First-principles data

Calculations on ordered Sn0.25Ge0.25Si0.5O2 [Cmm2] with RPBE+D3 yield an orientationally averaged effective hole mass (harmonic average) of 1.435 mₑ.
With DFT-LDA, we obtain for NiCdO4 [Imma] a formation energy per atom of -0.7 eV/atom.
Calculations on HfWO4 [Pc] ((001) in-plane biaxial strain of -0.5%) with DFT-LDA yield a N(E) within ~0.4 eV of E_F of 0.322 states/eV per atom, a total energy per atom referenced to zero strain of 0.670 meV/atom and a half-trace of the in-plane stress tensor (compression negative) of -1.935 GPa.
Calculations on CuSn2ZnO4 [P4mm] with r²SCAN (remark: doubtful: it includes the strain energy of another functional's geometry) yield a formation energy per atom of -1.1 eV/atom.